Relaxed structures from a DFT study of these cases:
- an N dangling bond (backed by two Si) with S in place of the N near the interface of SiO2 on Si3N4
- an N dangling bond (backed by two Si) near the interface of SiO2 on Si3N4

They can include metastable forms and reference structures, such as a clean host or a free molecule. Learned potentials proposed many of the starting structures, and made any amorphous part.

A periodic cell (H10N80O75SSi97, charge +1, net moment 1 μB), relaxed in HSE06:
263
Lattice="11.3 0 0 0 11.3 0 0.0291 0.0511 25.4063" pbc="T T T"
O 6.327 10.124 0.145
N 1.836 6.478 0.322
Si 6.895 8.608 0.259
Si 3.237 9.723 0.305
O 10.537 10.569 0.298
O 9.016 5.903 0.38
N 10.744 7.857 0.437
Si 9.659 2.236 0.635
O 5.01 5.924 0.799
N 4.222 8.366 0.821
O 11.102 2.936 0.912
N 1.699 9.263 0.868
Si 1.18 2.02 1.017
Si 6.141 4.799 1.07
N 3.796 11.135 1.088
N 8.312 3.07 1.219
Si 3.509 3.826 1.292
Si 5.524 10.893 1.276
Si 10.041 6.606 1.414
N 6.278 1.025 1.59
O 2.583 2.539 1.633
N 5.115 3.506 1.707
N 9.289 0.858 1.776
Si 10.654 11.118 1.848
Si 1.574 6.138 1.939
N 6.663 7.955 1.856
Si 7.794 1.578 2.012
N 11.257 5.511 1.966
N 0.718 0.869 2.165
N 2.757 4.962 2.309
N 7.135 5.263 2.417
Si 5.063 8.411 2.382
Si 1.329 9.19 2.558
Si 5.548 2.148 2.697
Si 8.064 3.869 2.725
N 11.006 9.769 2.84
N 5.225 10.052 2.805
N 9.189 7.046 2.941
H 10.297 9.048 2.923
Si 3.774 11.014 2.875
Si 7.436 6.892 2.956
N 1.518 7.543 3.052
N 7.121 2.526 3.367
Si 11.028 4.609 3.396
H 3.71 6.846 3.491
N 2.397 10.18 3.507
N 4.328 1.267 3.614
N 9.517 3.868 3.634
N 0.92 3.41 3.68
N 4.464 7.481 3.711
Si 0.743 1.681 3.766
Si 2.419 4.238 3.815
H 9.73 1.712 3.856
N 10.477 1.225 4.317
N 11.236 5.962 4.618
Si 9.732 6.672 4.582
N 6.902 7.231 4.617
N 2.479 5.671 4.694
Si 1.391 6.908 4.684
N 1.971 1.138 4.878
N 3.446 3.52 4.985
Si 3.536 1.859 5.072
H 7.512 2.401 5.137
Si 1.902 10.712 5.088
Si 5.301 7.172 5.176
N 8.647 5.472 5.333
Si 9.188 3.897 5.359
Si 10.27 0.247 5.637
N 0.338 10.421 5.685
N 8.167 2.632 5.899
Si 3.316 4.98 5.948
N 9.32 7.769 5.866
Si 7.874 6.779 5.977
N 4.871 5.658 6.063
H 11.297 4.463 6.218
N 1.871 7.693 6.178
N 3.089 10.141 6.226
N 8.94 10.649 6.248
H 5.617 10.697 6.217
N 10.595 3.742 6.282
N 5.099 8.279 6.545
N 4.214 1.53 6.648
Si 3.373 8.507 6.763
Si 4.369 11.113 6.849
Si 9.339 9.076 6.899
N 10.732 0.975 7.126
N 2.181 5.143 7.311
Si 5.843 5.278 7.445
N 7.031 6.569 7.421
Si 0.311 10.808 7.38
Si 7.552 2.478 7.482
Si 10.65 2.612 7.497
N 6.166 3.552 7.597
Si 1.796 6.789 7.7
Si 8.036 10.896 7.736
N 6.849 0.861 7.846
Si 6.358 8.15 7.848
N 7.74 9.17 7.771
Si 4.755 2.576 8
N 10.776 9.397 7.973
N 1.607 0.15 8.205
N 3.165 7.651 8.285
N 9.097 2.657 8.383
N 0.755 2.888 8.462
Si 1.981 4.066 8.606
N 4.33 10.783 8.571
N 3.409 3.242 8.828
N 4.962 5.553 8.862
N 0.531 6.974 8.907
Si 5.714 0.374 9.142
N 8.893 11.225 9.214
Si 1.174 1.431 9.254
Si 0.274 8.655 9.281
Si 2.744 10.847 9.313
Si 4.311 7.018 9.414
N 5.616 8.168 9.454
Si 9.397 1.533 9.631
N 5.19 1.878 9.604
H 5.342 5.023 9.636
N 1.808 9.501 9.892
S 9.721 4.72 10.047
N 1.696 4.865 10.119
N 11.043 1.169 10.2
Si 0.234 5.781 10.199
N 2.551 1.07 10.298
Si 3.71 2.378 10.311
N 6.45 10.679 10.279
Si 8.004 11.238 10.663
Si 5.863 9.162 10.827
N 10.948 8.779 10.887
N 8.34 1.665 10.962
N 3.847 6.514 11.007
H 8.808 7.194 11.026
Si 2.914 5.047 11.308
Si 1.235 9.218 11.464
Si 11.243 0.59 11.737
N 3.665 3.5 11.66
N 11.197 6.364 11.832
Si 9.987 7.64 11.765
O 7.039 8.799 11.921
N 4.46 9.183 11.895
Si 3.778 7.637 12.305
N 0.898 10.676 12.34
N 8.601 10.886 12.264
N 2.068 8.059 12.454
Si 8.762 1.317 12.565
O 2.22 5.436 12.741
N 10.444 1.58 12.839
Si 1.166 6.65 12.948
O 5.571 4.7 12.97
Si 7.373 9.975 13.027
N 6.007 11.082 13.049
Si 4.42 3.563 13.262
N 9.585 8.243 13.322
Si 4.554 10.224 13.318
O 3.192 11.102 13.514
O 5.147 2.189 13.641
H 10.233 8.95 13.65
O 7.762 1.799 13.724
N 4.654 7.043 13.733
Si 6.008 5.951 13.909
O 7.438 6.771 13.853
Si 1.653 10.763 13.886
Si 6.291 1.158 14.022
O 1.093 3.069 14.189
Si 11.279 1.92 14.276
O 0.81 6.894 14.518
Si 8.376 7.959 14.509
O 0.793 0.57 14.647
O 3.473 3.809 14.601
O 1.453 9.439 14.737
N 7.509 9.457 14.662
N 4.787 9.53 14.896
Si 4.486 7.894 15.229
O 6.218 5.174 15.321
O 10.192 2.295 15.363
Si 2.151 3.305 15.423
O 6.256 0.516 15.513
Si 1.501 8.012 15.489
Si 6.211 10.171 15.663
O 3.02 7.598 15.807
O 9.083 7.753 15.941
O 2.352 1.877 16.226
O 5.601 7.398 16.315
O 1.421 4.346 16.468
Si 6.305 5.976 16.718
O 10.43 5.773 16.853
O 0.812 8.224 16.918
Si 10.199 2.027 16.952
O 8.714 1.531 17.235
Si 9.257 6.809 17.245
O 0.058 0.985 17.325
O 6.101 9.943 17.27
Si 1.664 0.91 17.397
O 7.777 6.138 17.364
Si 0.149 4.681 17.466
O 1.936 10.588 17.479
O 10.54 3.379 17.728
O 5.434 5.116 17.722
Si 1.2 9.265 18.12
O 4.671 2.781 18.351
Si 7.92 1.781 18.608
O 7.244 3.249 18.615
O 9.631 7.549 18.645
O 6.788 0.69 18.739
O 2.259 1.591 18.734
Si 5.77 3.912 18.732
O 11.072 9.72 18.732
Si 5.796 10.753 18.655
O 4.344 0.149 18.784
O 0.595 5.184 18.915
Si 3.824 1.646 19.135
O 2.087 8.429 19.209
Si 9.955 8.872 19.548
O 9.005 1.497 19.756
O 8.542 9.604 19.79
O 6.015 9.829 19.968
O 5.709 4.641 20.16
O 3.843 6.602 20.218
Si 0.743 5.009 20.516
Si 2.51 7.5 20.493
O 3.937 2.142 20.661
O 1.846 3.841 20.705
Si 7.357 9.85 20.886
O 1.328 6.469 20.957
O 10.599 8.76 21.042
Si 4.838 5.638 21.083
Si 8.946 0.994 21.291
O 10.658 4.567 21.291
Si 3.138 3.271 21.494
O 7.642 11.329 21.535
O 10.216 0.063 21.641
O 2.889 8.494 21.721
O 3.987 4.57 21.962
O 5.816 6.534 21.978
O 7.279 8.71 22.029
O 8.959 2.42 22.062
Si 10.83 9.956 22.144
O 1.105 10.273 22.377
Si 10.049 3.565 22.458
O 2.669 2.468 22.785
Si 6.83 7.396 22.883
O 11.297 2.693 22.971
Si 2.188 9.227 22.967
O 8.115 6.486 23.281
O 10.122 9.428 23.492
Si 1.418 2.944 23.652
O 9.357 4.336 23.707
O 1.472 4.621 23.735
O 1.281 8.156 23.785
O 3.707 6.552 23.996
O 3.23 9.832 24.064
Si 8.352 5.368 24.441
N 6.141 7.77 24.408
Si 2.57 5.504 24.555
H 9.587 1.792 24.673
O 1.518 1.879 24.868
O 6.934 4.777 25.012
Si 4.724 7.163 25.136
Si 9.978 9.248 25.083
O 3.389 4.239 25.154
Si 1.096 7.988 25.374
O 8.468 8.873 25.389

A periodic cell (H10N80O75SSi97), relaxed in HSE06:
263
Lattice="11.3 0 0 0 11.3 0 0.0291 0.0511 25.4063" pbc="T T T"
O 6.294 10.137 0.139
Si 6.859 8.619 0.248
Si 3.205 9.724 0.315
O 10.491 10.582 0.326
O 9.001 5.894 0.362
N 1.792 6.477 0.352
N 10.709 7.864 0.437
Si 9.628 2.24 0.675
O 4.981 5.922 0.789
N 4.186 8.367 0.819
O 11.069 2.946 0.944
N 1.667 9.264 0.882
Si 1.142 2.026 1.058
Si 6.112 4.799 1.068
N 3.766 11.14 1.091
N 8.282 3.081 1.246
Si 3.466 3.835 1.325
Si 5.495 10.901 1.279
Si 10.003 6.61 1.41
N 6.248 1.032 1.601
O 2.545 2.545 1.674
N 5.077 3.513 1.712
N 9.254 0.869 1.82
N 6.622 7.96 1.835
Si 10.613 11.124 1.882
Si 7.759 1.59 2.044
N 11.205 5.509 1.994
Si 1.523 6.137 1.972
N 0.668 0.881 2.21
N 2.709 4.963 2.344
N 7.104 5.277 2.409
Si 5.028 8.413 2.381
Si 1.297 9.19 2.577
Si 5.506 2.154 2.705
Si 8.027 3.884 2.751
N 5.199 10.054 2.8
Si 7.391 6.911 2.95
N 9.145 7.086 2.904
N 10.976 9.769 2.853
Si 3.75 11.018 2.884
H 10.265 9.054 2.954
N 1.472 7.542 3.084
N 7.068 2.546 3.374
Si 10.974 4.608 3.435
H 3.619 6.887 3.476
N 2.38 10.179 3.507
N 4.3 1.266 3.628
N 0.867 3.414 3.732
N 9.476 3.842 3.682
N 4.404 7.48 3.694
Si 0.698 1.684 3.824
Si 2.371 4.231 3.851
H 9.698 1.788 4.054
N 10.459 1.257 4.444
Si 9.655 6.692 4.542
N 11.163 5.978 4.633
N 6.825 7.335 4.581
N 2.409 5.655 4.738
Si 1.339 6.907 4.727
N 1.949 1.128 4.898
N 3.414 3.512 5
Si 3.513 1.849 5.104
N 8.461 5.523 5.146
Si 1.891 10.701 5.093
H 7.341 2.468 5.151
Si 5.241 7.183 5.163
Si 9.011 3.958 5.389
N 0.327 10.381 5.665
Si 10.288 0.282 5.778
N 9.262 7.759 5.847
N 8.001 2.688 5.904
Si 7.787 6.818 5.928
Si 3.294 4.973 5.97
N 4.854 5.647 6.03
H 10.958 4.781 6.227
N 1.856 7.681 6.217
N 3.067 10.124 6.233
N 8.925 10.661 6.276
H 5.537 10.656 6.397
N 10.263 4.095 6.499
N 5.066 8.259 6.549
N 4.159 1.518 6.685
Si 3.359 8.507 6.793
Si 9.297 9.062 6.896
Si 4.274 11.115 6.965
N 10.761 0.827 7.304
N 2.259 5.153 7.382
Si 5.786 5.247 7.436
N 6.992 6.53 7.393
Si 0.371 10.612 7.37
Si 7.437 2.437 7.5
N 6.049 3.515 7.641
Si 1.836 6.785 7.748
N 7.693 9.133 7.726
Si 7.97 10.865 7.741
Si 6.327 8.111 7.848
N 6.773 0.828 7.897
N 10.767 9.268 7.952
N 1.647 0.18 8.139
Si 4.656 2.535 8.087
Si 10.237 3.684 8.11
N 0.573 3.133 8.318
N 3.179 7.675 8.322
Si 0.546 1.457 8.421
N 8.929 2.593 8.392
Si 1.938 4.063 8.655
N 4.215 10.82 8.692
N 3.251 3.086 8.89
N 4.906 5.523 8.858
N 0.61 6.96 8.962
Si 5.656 0.352 9.226
N 8.871 11.118 9.176
Si 0.246 8.611 9.315
Si 4.309 7.004 9.442
Si 2.603 10.954 9.436
Si 9.409 1.413 9.547
N 5.63 8.132 9.464
H 5.297 4.979 9.619
N 5.079 1.839 9.696
S 9.741 4.944 9.735
N 1.706 9.538 9.876
N 11.085 1.212 9.96
N 1.695 4.829 10.192
Si 0.281 5.806 10.259
N 6.466 10.641 10.292
Si 3.562 2.29 10.419
N 2.406 0.987 10.662
Si 8.052 11.166 10.667
Si 5.887 9.129 10.841
N 8.446 1.565 10.94
N 10.921 8.685 10.908
N 3.867 6.494 11.036
H 8.8 7.068 11.158
Si 0.65 0.844 11.369
Si 2.937 5.023 11.365
Si 1.195 9.209 11.477
N 3.675 3.475 11.712
Si 9.999 7.563 11.829
N 11.22 6.298 11.901
O 7.07 8.751 11.924
N 4.496 9.171 11.91
N 8.717 10.767 12.222
Si 3.79 7.641 12.323
N 0.963 10.673 12.281
N 2.074 8.035 12.428
Si 9.088 1.184 12.459
N 10.796 1.596 12.579
O 2.27 5.431 12.802
O 5.606 4.752 12.944
Si 1.203 6.638 12.98
Si 7.457 9.949 12.999
N 6.106 11.072 13.023
Si 4.534 3.543 13.257
Si 4.635 10.247 13.306
N 9.65 8.197 13.378
O 3.287 11.126 13.505
O 8.047 1.662 13.636
O 5.416 2.249 13.584
H 10.235 8.989 13.614
N 4.678 7.065 13.761
Si 1.728 10.755 13.796
Si 6.524 1.16 13.938
Si 6.031 5.973 13.92
O 7.473 6.776 13.909
Si 0.119 1.888 14.121
O 1.17 3.103 14.207
Si 8.424 7.967 14.544
O 0.954 0.588 14.607
O 3.598 3.733 14.613
O 0.89 6.899 14.555
O 1.542 9.45 14.7
N 7.585 9.468 14.652
N 4.872 9.562 14.892
O 10.246 2.132 15.182
Si 4.551 7.936 15.249
O 6.222 5.169 15.325
Si 2.242 3.302 15.42
O 6.415 0.555 15.455
Si 1.572 8.05 15.487
Si 6.303 10.219 15.624
O 3.09 7.662 15.859
O 9.101 7.794 15.998
O 2.421 1.892 16.253
O 5.67 7.412 16.327
O 1.54 4.384 16.456
Si 6.355 5.977 16.714
Si 10.241 1.995 16.783
O 10.521 5.827 16.833
O 0.846 8.262 16.902
O 8.756 1.556 17.168
O 6.164 9.992 17.235
O 0.091 0.985 17.276
O 7.842 6.095 17.347
Si 9.309 6.803 17.252
Si 1.695 0.918 17.383
Si 0.216 4.681 17.387
O 10.572 3.389 17.485
O 1.97 10.599 17.506
O 5.486 5.139 17.745
Si 1.225 9.275 18.119
O 4.696 2.807 18.386
Si 7.984 1.798 18.554
O 7.289 3.26 18.601
Si 5.843 10.786 18.616
O 6.845 0.714 18.717
O 2.274 1.593 18.739
Si 5.815 3.923 18.74
O 9.669 7.514 18.677
O 11.094 9.709 18.748
O 4.39 0.179 18.762
O 0.588 5.078 18.893
Si 3.839 1.657 19.138
O 2.102 8.424 19.211
Si 9.982 8.851 19.556
O 9.06 1.5 19.713
O 8.563 9.578 19.785
O 6.039 9.846 19.927
O 5.746 4.638 20.179
O 3.835 6.573 20.215
Si 0.736 4.971 20.493
Si 2.503 7.477 20.483
O 3.929 2.117 20.682
O 1.841 3.816 20.73
O 1.309 6.443 20.909
Si 7.368 9.847 20.859
Si 4.838 5.621 21.082
O 10.606 8.749 21.062
Si 8.968 0.991 21.245
O 10.651 4.548 21.281
Si 3.135 3.249 21.513
O 7.664 11.329 21.496
O 10.234 0.063 21.62
O 2.868 8.452 21.733
O 8.959 2.409 22.031
O 3.995 4.548 21.962
O 5.789 6.54 21.982
O 7.257 8.718 22.015
Si 10.832 9.959 22.147
Si 10.036 3.556 22.45
O 1.108 10.264 22.381
O 2.658 2.47 22.82
Si 6.804 7.408 22.878
O 11.279 2.691 22.99
Si 2.175 9.203 22.973
O 8.085 6.494 23.28
O 10.117 9.459 23.502
Si 1.398 2.947 23.678
O 9.317 4.332 23.68
O 1.44 4.626 23.748
O 1.259 8.145 23.799
O 3.663 6.549 24.01
O 3.208 9.821 24.071
Si 8.323 5.365 24.431
N 6.103 7.783 24.397
Si 2.527 5.509 24.583
H 9.559 1.796 24.711
O 1.486 1.893 24.905
O 6.907 4.774 25.007
Si 4.693 7.168 25.135
Si 9.948 9.263 25.091
O 3.336 4.24 25.185
Si 1.063 7.989 25.389
O 8.432 8.88 25.362
